Simulation summary

Zr2Co2Al (P4/mbm) by LDA → density of states within about 0.4 eV of the Fermi energy 0.977 states/eV per atom
Sn2Sr5, (001) thin film, ca. 8 Å thick, outermost tin exchanged for indium by GGA-PBEsol → ⟨dNN⟩ 3.303 angstrom, geometric thickness (center to center of the outermost atoms) 6.971 angstrom, substituent–host nearest-neighbor distance in the film 3.207 angstrom
NiIrTiSc (110) (F-43m), film 4.4 angstroms in thickness by HSE06 → density of states within about 0.2 eV of the Fermi energy 0.716 states/eV per atom
MoCsTeO6 (11-20) (P312), film 10.7 angstroms in thickness by HSE06 (remark: doubtful: it includes the strain energy of another functional's geometry) → surface energy γ -0.28 J m-2